Sr4Br7Cl (Pm) was studied in PBEsol, where its formation energy per atom equals -2.3 eV atom⁻¹.
Within MACE-MPA-0 (machine-learned potential), Na3Li2InO4 (C2) is found to have a formation energy per atom of -1.5 eV atom⁻¹.
LaCuO2 (P6_3/mmc) was studied in r2SCAN, where its formation energy per atom equals -2.5 eV atom⁻¹.
Ti3VC3N (R3m) was studied in PET-OMat-S (machine-learned potential), where its formation energy per atom equals -1.0 eV atom⁻¹.
BiAlO3 (R-3) was studied in r2SCAN+D3(BJ), where its formation energy per atom equals -2.3 eV atom⁻¹.
Within r2SCAN+SOC, YTi3Al8 (R3m) is found to have a formation energy per atom of -0.4 eV atom⁻¹.
NaCaCdSb (F-43m) was studied in PBEsol+D3(BJ), where its formation energy per atom equals -0.5 eV atom⁻¹.
Within MACE-MPA-0 (machine-learned potential), V5Pt (Cmmm) is found to have a formation energy per atom of -0.3 eV atom⁻¹.